Calculated properties

With DD-RSH-CAM, we obtain for a Ru-for-Al substitution in InAlP$_2$ in P-4m2, tetragonal a d$_{NN}$(Ru–P) at q = -2 of 2.36 angstrom and a Ru displacement from the ideal lattice site, charge state -2 of 0.00 angstrom.